According to DFT-PBE, Pb6S3SeTe2 (C2/m) (remark: without LO-TO splitting) has a maximum zone-center phonon frequency (no LO-TO splitting) of 178 1/cm.